Calculated properties

| crystal | space group | system | functional | remark | result |
|---|---|---|---|---|---|
| RuO2(100) slab | P42/mnm, no. 136 | 4.5 Å film | GGA-PBE | - | surface energy 1.4 J/m2 |
| ilmenite NaNbO3 | - | neutral niobium vacancy defect (Vac_Nb), 40-atom cell, from the pure elements | AM05 | doubtful: it includes the strain energy of another functional's geometry | formation energy 17.3 eV |
| ordered In0.2Ga0.8P(010) slab | Cm, no. 8 | 3.9 Å film | HSE06@PBE | - | ionization energy 6.0 eV |
| fcc Al | - | neutral native aluminum interstitial (Al_i), 27-atom cell | r²SCAN | doubtful: the k-mesh, or the interpolation on it, may be too coarse | density of states within about 0.4 eV of the Fermi level 0.440 states/eV per atom |